Task: estimate the DFT (LDA) result for a (100) thin film of KMnF₃ (potassium trifluoromanganate) (approximately 9 Å thick, with Cl on the outermost F sites).
Answer: net moment 1.0 μB/atom

Task: estimate the DFT-PBEsol result for W₂S₅O in C2/m.
Answer: energy of formation -0.4 eV/atom